Computed values

With PBEsol on HSE06 geometries, we obtain for the Ge-vacancy pair (Ge_Si–V_C) in 4H-SiC (4H polytype, charge +1, spin 1/2, on the hexagonal site of Si and the quasi-cubic site of C, about Cs symmetry, nucleus: C with 4 Si at 1.85 to 1.91 Å, 3.74 Å from the atom with the most spin, mean of 2 alike) an isotropic ¹³C hyperfine coupling a of 15.4 MHz, an axial ¹³C hyperfine coupling b (A∥ = a + 2b) of 2.35 MHz and a net spin on the atom (in its Voronoi cell) of 0.025 electrons.